Formula & Space group & Functional & Remark & Energy of mixing from Sc4AlN5 and Sc4GaN5 in the C2/m structure [meV/atom] \\
\hline
Sc8AlGaN10 & P-1 & LDA & doubtful: it includes the strain energy of another functional's geometry & 0.262 \\